Calculated properties

r2SCAN+rVV10 run on BaLaPS in #62 finished: formation energy = -1.9 eV/atom
r2SCAN run on Hf5CoIn3 in #107 finished: formation energy = -0.3 eV/atom
r2SCAN run on Ag4O3 in #12 finished: formation energy = -0.1 eV/atom
r2SCAN run on OsGeP4 in #15 finished: formation energy = -0.3 eV/atom
vdW-DF3-opt2 run on SrIBr in Pnma finished: formation energy = -2.0 eV/atom
PBE run on CsRhAuAs in #129 finished: formation energy = -0.5 eV/atom
PBE run on Li3In in #12 finished: formation energy = -0.3 eV/atom
PBE run on RaUN3 in #221 finished: formation energy = -0.9 eV/atom
r2SCAN run on RbSbOF4 in #74 finished: formation energy = -2.6 eV/atom
r2SCAN run on CsAs2F7 in #13 finished: formation energy = -2.5 eV/atom
r2SCAN+U run on Na2NiMn4Cl13 in #2 finished: formation energy = -1.5 eV/atom
r2SCAN run on CaRh4P3 in P4/mmm finished: formation energy = -1.0 eV/atom